Compound, Symmetry, Functional, Magnetic moment [μB/atom]
VMnCo4Ga2, "R-3m, No. 166", DFT (r2SCAN), 0.00
Bi2CrO6, "P42/mnm, No. 136", DFT (r2SCAN), 0.00
Na4EuSi2Se6, "C2, No. 5", r2SCAN+rVV10, 0.54
Sc3MgC, "Pm-3m, No. 221", DFT (r2SCAN), 0.19
CdIn2NpCl8, "P2/m, No. 10", r2SCAN+U, 0.00
Hf3Ag2In2, "C2/m, No. 12", DFT (r2SCAN), 0.00
Ni4Pd3Pt, "I4/mmm, No. 139", DFT (r2SCAN), 0.63
Ir2Cu3, "R-3m, No. 166", DFT (r2SCAN), 0.00
YNi4Pt, "F-43m, No. 216", DFT (r2SCAN), 0.33
GdPtAl, "Pnma, No. 62", DFT (r2SCAN), 0.00
olivine Fe2SiS4, -, DFT (r2SCAN), 0.00
HgCoCl4, P-42c, r2SCAN+U+rVV10, 0.50
Sc3Mg2Zr3, "Immm, No. 71", DFT (r2SCAN), 0.00
Tl2GdP2S7, "C2/m, No. 12", r2SCAN+rVV10, 0.58
Zr2Fe5GaB2, "P4/mbm, No. 127", DFT (r2SCAN), 0.00
Cr2GaC, R-3m, DFT (r2SCAN), 0.00